At the r2SCAN+rVV10 level, a short-circuited Pt(111)/Hf$_{0.5}$Zr$_{0.5}$O$_2$(111)/Pt(111) capacitor with the film in the ferroelectric Pca2_1 phase (6 cation planes thick, ordered alloy, fcc Pt strained to fit the film, abrupt single-domain model, polarization counted from cubic fluorite, polarized from bottom to top, with one O vacancy just under cation plane 3 from the bottom (by its place in the cubic fluorite), on a site that is threefold in the bulk, one per 45 Å², neutral cell) (remark: not checked against measurements; an electrode reconstructed; the defect may be spread over several sites) shows a distance of the closest zirconium atom from the vacancy site in the optimised geometry of 2.48 Å, a distance of the closest oxygen atom from the vacancy site in the optimised geometry of 1.87 Å and a distance of the closest hafnium atom from the vacancy site in the optimised geometry of 2.07 Å.